DFT results

r²SCAN run on GaAlNAs (11-20) (P3m1, no. 156), 10.8-Å-thick slab finished: valence band maximum below the vacuum level = 4.84 eV
RPBE run on Al3As2Sb (P3m1), Ge substituting for Sb, 1 in 4 (remark: doubtful) finished: net μ_spin per cell = 0.376 μ_B, maximum spin magnetic moment on a single atom = 0.081 μ_B
PBE run on HgZn4Se4Te (Imm2, no. 44) finished: volume = 26.1 Å³/atom
HSE06 run on wurtzite CuI (P63mc), (10-10) surface, 14.9 Å film finished: computed direct gap Eg,dir = 2.783 eV [lab value: bulk CuI (F-43m): band gap = 3.1 eV (approximate value)]